DFT results

DFT (r2SCAN) predicts that CaGeF6 in R-3 has a formation energy per atom of -3.30 eV per atom. DFT (r2SCAN) gives BaP2Pd2 in P4/mmm, tetragonal a crystallographic density D_x of 6.53 g/cm^3, an E_hull (compound itself excluded from the hull) of -6 meV/atom, a cohesive energy E_c of 4.31 eV per atom and a total DOS at the Fermi energy of 0.20 per eV per atom. hybrid DFT (HSE06) predicts that orthorhombic ZnSnN2 in Pna21 has a calculated bandgap energy of 1.35 eV. DFT (r2SCAN) gives F6NaNbRb2 in P21/c, monoclinic (remark: the magnetic order is undecided) a maximum local magnetic moment of 0.99 Bohr magnetons and a net magnetization of 0.14 T.